Calculated properties

hexagonal Ti in P6/mmm, (11-20) surface, 11.3 Å thick layer
functional: GGA-PBE
remark: doubtful: it includes the strain energy of another functional's geometry
specific surface energy: 2.1 J m⁻²
experiment: Ti (P63/mmc): mean surface energy = 1.7 J/m²

cubic RhSn in P2_13, (001) surface, 10.2 Å thick layer
functional: MACE-MPA-0 (machine-learned potential)
specific surface energy: 0.9 J m⁻²